First-principles data

PNO [P-4] by r2SCAN meta-GGA => energy relative to the I212121 structure 108.7 meV/atom